With LDA, we obtain for HfSi₂Ta₃ (Fmm2, No. 42) a near-Fermi-level density of states (DOS, window half-width ≈ 0.4 eV) of 0.559 states/eV per atom.

Calculations on ZrCuIn5 (P4/mmm) with r²SCAN+SOC yield a ΔH_f of -0.14 eV atom⁻¹.

Calculations on ZrAgAu (I4mm) (on the lattice of TiAgAu) with r2SCAN yield a calculated E_g of 0.00 eV.

Calculations on AuPt2Zn (I-4m2) (-2% biaxial strain in the (001) plane) with r2SCAN yield a strain along the (001) plane normal of 3.070 %.

With LDA, we obtain for As₂In₃S (P-3m1, No. 164) a near-Fermi-level density of states (DOS, window half-width ≈ 0.2 eV) of 0.279 states/eV per atom.

Calculations on KZrSbO5 (C2/c) with SevenNet-l3i5 (machine-learned potential) yield a K_0 of 68 GPa.

Calculations on AlCdIrTi (F-43m, No. 216) with PBEsol on HSE06 bands + SOC yield a one-third of the trace of the electron mobility tensor at room temperature of 20.34 cm2/V·s and an isotropically averaged hole mobility (T = 300 K) of 50.27 cm2/V·s.

With r2SCAN, we obtain for IrNTi₂ (R-3m, No. 166) a resistivity ρ at 300 K of 27.2 micro-ohm cm.